DFT results

## Ni3Si [Pm-3m], V_{Ni}
LAK + defect scattering theory results
remark: not checked against measurements
residual resistivity per atomic percent in the dilute limit: 23.7 μΩ cm per at.%

## Ni substituting for W at the Σ9 (114)[1-10] symmetric tilt grain boundary in bcc W, one Ni atom per 0.21 nm² of boundary, pulled along its normal at 0 K with the lateral lattice held, 34-site bicrystal 4.5 Å across at its narrowest with boundaries 13 Å apart, strain counted from the clean bicrystal's length
r²SCAN results
distance between the W-W neighbours that the load stretches most (at the highest stress): 3.87 Å
radius of the largest void, to the nearest nucleus (at the highest stress): 2.3 Å
largest lateral slip between neighbouring atoms (at the highest stress): 0.3 Å

## amorphous InGaZnO4, O atom (bonded to 3 Ga and 1 Zn; 2.75 Å from the defect) at an O vacancy (charge +2; the missing O was bonded to 1 In, 2 Ga and 1 Zn; nearest metals Ga at 2.3 Å, In at 2.4 Å, Ga at 2.5 Å, Ga at 2.8 Å and Zn at 2.9 Å)
HSE06 on r2SCAN geometries results
remark: such values missed their lab check; a learned potential made the glass
C_Q (e²qQ/h) of ¹⁷O: -3.18 MHz

## MoF6···HN(CH3)2 reactant complex on the gas-phase protonolysis pathway to Mo(N(CH3)2)F5 + HF, spin-zero state
ωB97M-V//ωB97X-D3(BJ) results
remark: not checked against measurements
H − H(separated reactants) at 298 K: -76.1 kJ mol⁻¹

## gaseous GeMe3(NH2), name: aminotrimethylgermane
binary-encounter-Bethe (BEB) theory on Hartree-Fock orbitals with an ωB97M-V threshold results
remark: not checked against measurements
rate coefficient for ionization by electron impact (Maxwell–Boltzmann distribution, k_BT_e = 2 eV): 3.4e-16 m³/s
rate coefficient for ionization by electron impact (Maxwell–Boltzmann distribution, k_BT_e = 3 eV): 2.8e-15 m³/s
rate coefficient for ionization by electron impact (Maxwell–Boltzmann distribution, k_BT_e = 5 eV): 1.9e-14 m³/s
rate coefficient for ionization by electron impact (Maxwell–Boltzmann distribution, k_BT_e = 10 eV): 1e-13 m³/s

## amorphous HfO2 with 6.7 F per nm², etch step *HfF4 + *O + HF(g) + H2O(g) → *HfF4-F + *O-H + H2O(g) (HF splitting its H-F bond over HfF4 and O, with H2O as the proton's relay), at a site where one Hf atom starts bonded to O at 1.96, O at 2.03, O at 2.03, F at 2.16, F at 2.18, F at 2.25, F at 2.43 Å, 1.19 nm² cell
HSE06-D3(BJ)//r2SCAN+rVV10 results
remark: not checked against measurements; a barrierless path may exist; a higher saddle may lie on the way; one patch of a glass that a learned potential made; one site of one small amorphous model; other bonds change too; the product isn't quite the equation's; the saddle covers only a later part of the step; the saddle covers only part of the step; the surface is metastable, as it has a lower form
transition-state energy relative to the adsorbed products: 0.36 eV

## amorphous In-Ga oxide (In:Ga = 3:1), 11 O atoms (those within 4 Å of the defect) at an O vacancy holding one H (charge +1; as H on metal; the missing O was bonded to 2 In and 1 Ga; nearest metals Ga at 1.8 Å, In at 2.6 Å, In at 2.6 Å, Ga at 2.9 Å and In at 3.6 Å)
r²SCAN results
remark: not checked against measurements; a learned potential made the glass; without the cell's charged background, about 0.2 eV higher per unit of positive charge
mean O 1s binding energy shift in the initial-state approximation, relative to the same atoms without the defect: -0.01 eV

## amorphous Si3N4 with 4.3 NH2 and 4.3 NH per 100 Å² of surface, reaction N-H* + Ru(tmm)(CO)3 → N-Ru(CO)3(tmm·H)* (Ru(tmm)(CO)3 = tricarbonyl(trimethylenemethane)ruthenium), 1.16 nm² periodic slab model
HSE06-D3(BJ)//r2SCAN+rVV10 results
remark: r2SCAN+rVV10 missed its lab check on barriers; its edge-sharing tetrahedra may be unusually reactive; one patch of a glass that a learned potential made; the adsorbed and transition states count from slightly different forms of the surface; the reference surface relaxed to a lower form; the saddle may be that of another motion; the slab has a lower form
energy barrier with respect to the adsorbed state: 1.11 eV

## H/Si(001)-(2×1), H-covered everywhere but the reaction site, reaction SiH2Cl2(g) → SiHCl2* + H* (dissociative adsorption) at the two atoms of one dimer (bare Ge and bare Ge), 2.36 nm² simulation cell
RPBE//r2SCAN+rVV10 results
remark: r2SCAN+rVV10 missed its lab check on barriers
activation energy with respect to the adsorbed reactant: 0.61 eV
transition-state energy relative to the separated reactants: 0.73 eV
Ea,rev: 1.74 eV
overall reaction barrier, maximum energy rise from any state to a subsequent state: 0.73 eV

## the Σ7 (21-30) twin boundary in WC-type WC
r²SCAN results
remark: not checked against measurements
GBE: 3.196 J/m2
area-normalised excess volume: 0.12 angstrom

## wurtzite GaN [P63mc], Os on Ga's site, net spin 0 μB at charge +1 and 1 μB at charge 0
DD-r2SCAN results
(0/1+) thermodynamic transition level above the valence band edge: 3.05 eV
donor ionization energy (0/1+): 0.64 eV

## α-cristobalite SiO2(101) surface with a single-silanol density of 4.9 nm⁻², reaction O-Hf(MeCp)2(OMe)* + H → O-Hf(MeCp)2* + MeOH (ligand's removal by a hydrogen atom; following O-H* + Hf(MeCp)2Me(OMe) → O-Hf(MeCp)2(OMe)* + CH4; the grafted Hf is bonded to one O of the surface), 1.63 nm² simulation cell
rev-vdW-DF2//r2SCAN+rVV10 results
remark: not checked against measurements
ΔE_rxn from the separated reactants to the separated products: -0.09 eV